DFT results

| compound | system | method | remark | core-level C 1s binding-energy shift (relative to C bonded to H, O and C in gaseous butanal, after adding the adsorbate-free surface's work function) [eV] |
|---|---|---|---|---|
| (2×2)-O/Ru(0001) (0.25 ML, hcp hollow) | C atom (bonded to H, O and C, and to Ru of the surface) of intact adsorbed butanal, coverage = 0.99/nm2 | RPBE ΔSCF on r2SCAN+rVV10 geometries | not checked against measurements | -3.85 |